1. Al3Ni2 (No. 164), cobalt substitutional on aluminum, most favorable crystallographically distinct site: RPBE on r²SCAN geometries (remark: not checked against measurements) Co impurity formation energy, referenced to bulk Co and bulk Al 1.90 eV